First-principles data

crystal & space group & functional & calculated band gap Eg [eV] \\
\hline
Mg2CdCaS4 & Cm & HSE06@PBE & 3.5 \\